First-principles data

When a surface Cu atom (bonded to 9 Cu, and to Si of the adsorbate; level with the adsorbate-free surface's top heavy atom; Cu-Cu 2.47 to 2.55 Å, Cu-adsorbate Si 2.74 Å) beside the adsorbed product of the step SiMe3* → SiMe2* + Me* (earlier: SiMe3(NMe2) dissociates at its bond to NMe2) on adsorbate-free Cu(111) (coverage 1.14 per nm²) is calculated with r2SCAN ΔSCF on r2SCAN+rVV10 geometries (remark: its lab check passed, but had no case like this; the product may have lower forms), the core-level Cu 2p3/2 binding energy (from the Fermi level, calibrated to one measured line) is 932.63 eV, the core-level Cu 2p3/2 binding-energy shift (relative to the substrate's own line) is -0.17 eV, the initial-state part of the Cu 2p3/2 shift (relative to the substrate's own line) is -0.33 eV and the final-state (screening) part of the Cu 2p3/2 shift (relative to the substrate's own line) is 0.16 eV.